bare Ru(0001) versus hydroxylated monoclinic ZrO2(-111), with 4.5 bridging OH per nm², initial uptake of (1,3-cyclohexadiene)(p-cymene)ruthenium with no inhibitor, precursor at 10 Pa | transition-state theory on r2SCAN+rVV10 (no better than guessing on published processes) (remark: this method missed its lab check on sticking probabilities; first steps on ideal surfaces, not a film's selectivity; the limits are for a further step that takes 1 s or no time; this approach missed its lab check on selectivity; uptake on Ru(0001) may be too high; uptake on ZrO2 may be too low) | lower limit of log10 of the uptake rate on Ru(0001) over that on ZrO2 (150 °C) 4.9 | lower limit of log10 of the uptake rate on Ru(0001) over that on ZrO2 (250 °C) 5.1 | lower limit of log10 of the uptake rate on Ru(0001) over that on ZrO2 (350 °C) 5.1 | upper limit of log10 of the uptake rate on Ru(0001) over that on ZrO2 (150 °C) 13.4 | upper limit of log10 of the uptake rate on Ru(0001) over that on ZrO2 (250 °C) 13.7 | upper limit of log10 of the uptake rate on Ru(0001) over that on ZrO2 (350 °C) 14.6